DFT results

At the r²SCAN+rVV10 level, the band of the wag of NH2 bonded to Si (mixed with the Si-N stretch of NH2 bonded to Si; 4 modes per cell) at the reacting site before the step N-H* + HfCl4 → N-HfCl3* + HCl on NH2/H-terminated Si(100)-(2×1) (one of each per dimer, all NH2 on the same side of the dimer row) (in-plane cell area of 1.2 nm²) shows a harmonic wavenumber of the band's lowest mode of 524 cm-1 and a harmonic wavenumber of the band's highest mode of 546 cm-1.
According to r2SCAN, the tetragonal (P42/nmc) phase of ZrO2 doped with Gd on 6.25% of cation sites, with 1.56% of the O sites vacant for charge compensation (polar-phase (111) in-plane lattice, ε_∥ = +2%, this phase in its lowest-energy epitaxial orientation, single quasirandom Zr30Gd2O63 supercell) (remark: not checked against measurements; the tetragonal cell is distorted, and is tetragonal only on average) has a mean optical permittivity of 4.96.
At the LAK level, cubic Cu2HfIn (space group Fm-3m, no. 225) (cell and coordinates from the r²SCAN meta-GGA) shows a product ρλ of resistivity and mean free path (constant mean free path) of 12.6 ×10⁻¹⁶ Ω m².
At the PBE0-D3(BJ)//ωB97X-D3(BJ) level, electron attachment to an isolated SiF3(OCH2CF3) molecule with dissociation into neutral SiF3 and the OCH2CF3⁻ anion (remark: not checked against measurements) shows a thermochemical threshold energy at 0 K of 2.75 eV.
According to r²SCAN+rVV10, 3-atom nickel cluster on the (0001) surface of cobalt (lowest total energy among the structures sampled, no cluster-surface reaction) (remark: this method missed its lab check) has a binding energy per atom against isolated adatoms (positive if bound) of 0.42 eV, an energy to detach one atom as an isolated adatom of 0.88 eV, an energy per atom relative to the bulk metal of 0.65 eV and a binding energy per atom against free atoms (positive if bound) of 4.20 eV.
At the ωB97M-V/SMD//B3LYP-D4 with no outer waters level, the aqueous conversion of [Cu(C5H7NO4)(H2O)]⁻ (distorted T-shaped, singlet, ligand bound by 1 amine N and 1 carboxyl O) to [Cu(C5H7NO4)(H2O)3]⁻ (tetrahedral, singlet, ligand bound by 1 amine N) (balanced by liquid water; ligand, in any protonation state: L-glutamate) (remark: not checked against measurements) shows a standard Gibbs energy change at 25 °C of 25.2 kJ/mol.
According to rev-vdW-DF2, gaseous Ga2(C8H14BO)2(Me)4 (C8H14BO has SMILES [O-]B1C2CCCC1CCC2) (from the crystal with space group Ibam, 2 formula units per primitive cell) has a dipole moment of 0.00 D, a mean Ga-O bond length of 1.999 Å and a mean Ga-C bond length of 1.962 Å.
At the non-spin-polarized r²SCAN+rVV10//rev-vdW-DF2 level, the reaction SiH* → H* + Si* on CsCl-type RuSi(110) (remark: the same calculation in rev-vdW-DF2 missed its lab check; these minima needn't be the lowest) shows a forward barrier from the local minimum just before the transition state of 0.193 eV and a reverse barrier from the local minimum just after the transition state of 0.252 eV.